- triclinic Si6C4SnGe (P1): optB88-vdW (remark: doubtful: it includes the strain energy of another functional's geometry) energy of mixing from Si3C2Ge and Si3C2Sn in the P21 structure 16.30 meV/atom